Zr(0001) on a LaBO3(011) substrate, coincidence cell 2 was studied in r2SCAN+rVV10, where its smallest cross-interface atomic separation equals 2.19 Å and its dipole potential step across the interface equals 3.52 eV.

TmIn3(110) on a cubic C(110) substrate, coincidence cell 4 was studied in r2SCAN+rVV10, where its smallest cross-interface atomic separation equals 2.24 Å.

Co2Si(100) on a triclinic HfZrO4(001) [baddeleyite (001)] substrate was studied in r2SCAN+rVV10, where its smallest cross-interface atomic separation equals 1.80 Å and its dipole potential step across the interface equals -0.744 eV.

Within r2SCAN+rVV10, TiSi(001) on a ThNiSn(110) substrate is found to have a smallest cross-interface atomic separation of 2.29 Å and a dipole potential step across the interface of 0.543 eV.

Fm-3m PbTe(100) on Ia-3 In2O3(100) was studied in r2SCAN+rVV10, where its smallest cross-interface atomic separation equals 2.15 Å.

Al(110) on a La4O4Se3(100) substrate was studied in r2SCAN+rVV10, where its smallest cross-interface atomic separation equals 1.77 Å and its dipole potential step across the interface equals 0.0109 eV.

hexagonal Co(0001) on a NiO(100) substrate was studied in r2SCAN+rVV10, where its smallest cross-interface atomic separation equals 1.97 Å and its dipole potential step across the interface equals 1.17 eV.

Within r2SCAN+rVV10, Al(100) on a tetragonal GeO2(100) substrate, coincidence cell 2 is found to have a smallest cross-interface atomic separation of 1.78 Å and a dipole potential step across the interface of -1.46 eV.

NiAs(10-10) on a SnO2(101) substrate was studied in r2SCAN+rVV10, where its smallest cross-interface atomic separation equals 1.89 Å and its dipole potential step across the interface equals -0.892 eV.

Ti6O(0001) on a K2S(111) substrate was studied in r2SCAN+rVV10, where its smallest cross-interface atomic separation equals 2.49 Å and its dipole potential step across the interface equals 4.10 eV.

Within r2SCAN+rVV10, Ru(10-10) on a SrBi2Ta2O9(110) substrate is found to have a smallest cross-interface atomic separation of 2.04 Å and a dipole potential step across the interface of 0.648 eV.

Within r2SCAN+rVV10, Au(110) on a Sr3GeO(100) substrate is found to have a smallest cross-interface atomic separation of 2.52 Å and a dipole potential step across the interface of 3.06 eV.